First-principles data

Within r2SCAN (our DFT code, relaxing), a (10-13) grain boundary in Ru is found to have a grain boundary excess energy of 0.826 J m⁻² and a grain boundary expansion of 0.117 Å.
the clean Mo Σ3(111) GB was studied in r2SCAN (our DFT code, relaxing), where its grain boundary excess energy equals 2.05 J m⁻², its grain boundary expansion equals 0.256 Å and its grain boundary specific resistivity equals 0.7473 fΩ m².
Within r2SCAN, a Σ19(331) grain boundary in Ir is found to have a grain boundary excess energy of 1.42 J m⁻², a grain boundary expansion of 0.322 Å and a grain boundary specific resistivity of 0.6436 fΩ m².
a Σ17(410) grain boundary in Cu, second form was studied in LDA (VASP, on a learned potential's structure), where its grain boundary excess energy equals 1.39 J m⁻².